Simulation summary

| compound | space group | functional | result |
|---|---|---|---|
| C7H11MnN2O4P | P21 | r2SCAN+rVV10 | electron effective mass along a 7.9 mₑ; electron effective mass along b 13 mₑ |
| rhodium vanadate | Pnc2 | DFT (r2SCAN) | electron effective mass along a 1.6 mₑ; electron effective mass along b 1.8 mₑ; conduction-band effective mass along c 2.4 mₑ |
| SrY2Si3O10 | P-1 | DFT (r2SCAN) | electron effective mass at 13° from c* 0.49 mₑ; electron effective mass at 24° from the b axis 0.52 mₑ; electron effective mass along a direction 23° from [100] 0.54 mₑ |
| silver rhodium fluoride Ag2RhF8 | C2/m | DFT (r2SCAN) | effective electron mass at 13° to the [101] direction 0.76 mₑ; effective electron mass at 24° to the [10−1] direction 3.2 mₑ; electron effective mass along b 17 mₑ |
| TlThSe2Cl | P21/m | r2SCAN+rVV10 | electron effective mass along b 0.86 mₑ; electron effective mass along a 1.4 mₑ |
| NbP4O12 | C2/c | DFT (r2SCAN) | [10−1]-direction electron mass 28 mₑ; electron effective mass along b 36 mₑ; effective electron mass at 10° to the [101] direction 50 mₑ |
| PdAg2Br2Cl2 | Cmce | r2SCAN+rVV10 | electron effective mass along a 1.6 mₑ; conduction-band effective mass along c 3.5 mₑ; electron effective mass along b 4.0 mₑ |
| V4OF11 | P1 | r2SCAN+U | effective electron mass at 16° to the [110] direction 6.3 mₑ; effective electron mass at 20° to the [1−10] direction 16 mₑ |
| lithium beryllium oxide Li2Be2O3 | C2/c | DFT (r2SCAN) | effective electron mass at 5° to the [10−1] direction 0.67 mₑ; electron effective mass along b 0.69 mₑ; electron effective mass at 24° from c* 0.89 mₑ |
| C8H12Cl3N5Os | C2/c | r2SCAN+rVV10 | effective electron mass at 2° to the [10−1] direction 1.9 mₑ; effective electron mass at 10° to the [101] direction 39 mₑ |
| LiI·2H2O | P-1 | r2SCAN+rVV10 | electron effective mass along a direction 20° from [100] 0.34 mₑ; electron effective mass at 19° from c* 0.41 mₑ; effective electron mass at 17° to the [1−10] direction 0.47 mₑ |
| cesium manganese chloride CsMnCl4 | C2/m | r2SCAN+U+rVV10 | electron effective mass along b 5.7 mₑ; electron effective mass at 18° from c* 21 mₑ |
| C6H4F3N | P2_12_12_1 | r2SCAN+rVV10 | electron effective mass along b 2.6 mₑ; conduction-band effective mass along c 2.7 mₑ; electron effective mass along a 3.3 mₑ |
| Cs3Te2S | P-62m | r2SCAN+rVV10 | ab-plane effective electron mass 3.6 mₑ; conduction-band effective mass along c 0.11 mₑ |
| Bi4O5Br2 | P21 | DFT (r2SCAN) | electron effective mass along b 0.35 mₑ; effective electron mass at 2° to the [101] direction 0.46 mₑ; effective electron mass at 15° to the [10−1] direction 2.4 mₑ |
| thallium bismuth chromium sulfide Tl3Bi2CrS6 | C2/m | r2SCAN+rVV10 | electron effective mass along b 0.67 mₑ; electron effective mass at 7° from c* 0.70 mₑ; electron effective mass along a direction 7° from [100] 1.3 mₑ |
| Ba4(CN2)N2 | Pnma | DFT (r2SCAN) | electron effective mass along b 0.65 mₑ; electron effective mass along a 1.1 mₑ; conduction-band effective mass along c 1.2 mₑ |
| chromium tin iridium oxide CrSnIrO6 | P4_2nm | r2SCAN+U | ab-plane effective electron mass 1.1 mₑ; conduction-band effective mass along c 4.6 mₑ |
| CsKTl2I4 | P2/m | r2SCAN+rVV10 | electron effective mass along a direction 2° from [001] 0.35 mₑ; electron effective mass along b 0.37 mₑ; electron effective mass at 2° from the normal to the bc plane 1.2 mₑ |
| rubidium thallium copper bromide RbTlCuBr4 | P-1 | r2SCAN+rVV10 | electron effective mass along a direction 2° from [100] 1.1 mₑ; effective mass of electrons (4° from the normal to the a–c plane) 11 mₑ; electron effective mass along a direction 6° from [001] 14 mₑ |
| thallium barium bismuth oxide TlBa2BiO6 | C2/m | DFT (r2SCAN) | electron effective mass along b 0.48 mₑ; electron effective mass at 7° from c* 0.50 mₑ; electron effective mass along a direction 7° from [100] 0.67 mₑ |
| francium tin chloride Fr2SnCl4 | I4/mmm | r2SCAN+rVV10 | ab-plane effective electron mass 0.24 mₑ; conduction-band effective mass along c 4.6 mₑ |
| Li6PS5I | Cc | DFT (r2SCAN) | electron effective mass along b 0.45 mₑ; effective mass of electrons in the plane perpendicular to that direction 0.46 mₑ |
| sodium silver mercury bromide NaAgHgBr4 | Imma | r2SCAN+rVV10 | electron effective mass along b 0.26 mₑ; conduction-band effective mass along c 0.27 mₑ; electron effective mass along a 0.29 mₑ |
| Pu2Tl3SbSe6 | C2/m | r2SCAN+rVV10 | electron effective mass along a direction 10° from [100] 3.5 mₑ; electron effective mass at 10° from c* 11 mₑ; electron effective mass along b 16 mₑ |
| Li2Cd3Br8 | C2/m | r2SCAN+rVV10 | electron effective mass along a direction 11° from [001] 0.35 mₑ; effective mass of electrons in the plane perpendicular to that direction 0.32 mₑ |
| sodium magnesium cobalt oxide Na2MgCo3O8 | C2/m | r2SCAN+U | electron effective mass along a 1.1 mₑ; electron effective mass along b 1.1 mₑ; effective mass of electrons along the ab-plane normal 2.9 mₑ |
| Ag3SbSe3 | P2_1/c | DFT (r2SCAN) | electron effective mass along b 0.37 mₑ; m_e* (⊥ bc) 0.47 mₑ; conduction-band effective mass along c 1.0 mₑ |
| sodium bismuth scandium telluride Na3Bi2ScTe6 | C2/m | r2SCAN+rVV10 | electron effective mass along b 0.53 mₑ; electron effective mass along a direction 2° from [100] 0.63 mₑ; electron effective mass at 2° from c* 5.8 mₑ |
| strontium scandium selenide SrSc2Se4 | Cmcm | r2SCAN+rVV10 | electron effective mass along a 0.32 mₑ; electron effective mass along b 0.78 mₑ; conduction-band effective mass along c 1.3 mₑ |
| francium niobium fluoride Fr3NbF8 | I-42m | DFT (r2SCAN) | ab-plane effective electron mass 12 mₑ; conduction-band effective mass along c 18 mₑ |
| thallium erbium copper sulfide TlEr2Cu3S5 | Cmcm | DFT (r2SCAN) | electron effective mass along a 0.55 mₑ; electron effective mass along b 1.9 mₑ; conduction-band effective mass along c 2.0 mₑ |